Simulation summary

1. (101) surface of α-cristobalite (SiO2) with 4.9 F nm⁻², recoil ejection of F from the surface, topmost F, bonded to 1 surface Si atom, initial velocity along the outward normal, 1.63 nm² supercell, T = 0 K: r2SCAN molecular dynamics (remark: not checked against measurements) E_th for recoil ejection 8.18 eV, E_th(recoil)/E_removal(frozen atoms) 1.16
2. Si(100)-(2×1), with one H on each dimer atom, then modified (added HCl: 3.4 per nm²), recoil ejection of Cl from the surface, kick along the outward normal to the Cl atom, which has 1 Cl-Si bond to the surface and is outermost, 1.18 nm² cell at 0 K: r2SCAN molecular dynamics (remark: this method missed its lab check on differences between elements' cohesive energies) threshold recoil energy (at which the Cl leaves as Cl3Si) 4.65 eV
3. Si0.5Ge0.5(100)-(2×1), with one H on each dimer atom, then modified (H replaced by F: 6.5 per nm²), recoil ejection of SiF3 from the surface, recoil group: whole SiF3, direction: outward normal, surface attachment: 1 Si-Ge bond, depth of group's Si below highest atom: 0.98 Å, cell: 1.22 nm², temperature: 0 K: r2SCAN molecular dynamics (remark: not checked against measurements; may be off, as the trajectory didn't conserve energy well; the threshold for a recoil of one of its atoms alone could be quite different) E_th for recoil ejection 3.50 eV, E_th(recoil)/E_removal(frozen atoms) 1.24